DFT results

Experiment gives unstrained ZnS (phase not stated) an electron mass of 0.28 m_e (300 K). DFT-PBEsol predicts that ZnS in P63mc (+1.6% biaxial strain in the (0001) plane, other dimensions held) has an electron effective mass of 0.16 m_e.